r²SCAN ΔSCF run on monoclinic IGZO (space group #10), Ga–Zn complex (Ga_{Zn}–Zn_{Ga}), Ga and Zn ordered in rows, charge 0, atom: O with 3 Ga at 1.92 to 1.94 Å and 1 Zn at 2.45 Å, 1.9 Å from the defect (remark: such values missed their lab check) finished: oxygen 1s core-electron binding energy minus its value at the same site in the defect-free lattice = 0.39 eV, O 1s binding energy minus its site-averaged value in the defect-free lattice = 0.65 eV, O 1s initial-state CLS vs. the equivalent site in defect-free bulk = 0.37 eV, final-state relaxation contribution to the O 1s BE shift from the perfect-lattice value at the same site = 0.02 eV